Simulation summary

VRbCl$_6$ [C2/m, No. 12] | HSE | calculated lowest direct bandgap 2.082 eV
VHfN$_2$ [Pmmn, No. 59], in the unit cell of HfTiN$_2$ | GGA-PBEsol | mean density of states in a window of roughly ±0.2 eV centred on E$_F$ 0.642 states/eV per atom
Ni$_4$PdFe [F-43m, No. 216] | r²SCAN | bulk modulus 196 GPa
AgNiSc$_2$ [P4/mmm, No. 123] | AM05 | calculated band-gap energy 0.00 eV
BSiPN$_4$ [R3, No. 146] | GGA-PBEsol | formation energy per atom -0.91 eV per atom
InMg$_2$SbN$_4$ [Pmn2$_1$, No. 31] | GGA-PBEsol (remark: doubtful) | average electronic part of the relative permittivity 6.165 | directionally averaged long-wavelength refractive index 2.483
SnZnNiCo [F-43m, No. 216] | GGA-PBEsol | softest optical mode frequency at q = 0 (negative if unstable) 155.1 cm-1
GaCuMn [P6$_3$/mmc, No. 194], +2.4% biaxial strain parallel to (11-20), zero out-of-plane strain | HSEsol | net magnetization 1.34 μB/atom
TiSiC$_2$ [R3m, No. 160] | SCAN+rVV10 (remark: doubtful) | directional harmonic mean hole mass ⟨1/m$_h$*⟩⁻¹ 0.763 m₀
Sn4S7Te [R3m] | vdW-DF3-opt1 | calculated lowest direct bandgap 0.162 eV
AuAgCo$_4$Hf$_2$ [I4/mmm, No. 139] | GGA-PBEsol | net magnetization 0.20 μB/atom
Sc$_2$LaCs$_3$S$_6$ [Cm, No. 8] | r²SCAN (remark: doubtful) | directional harmonic mean hole mass ⟨1/m$_h$*⟩⁻¹ 0.805 m₀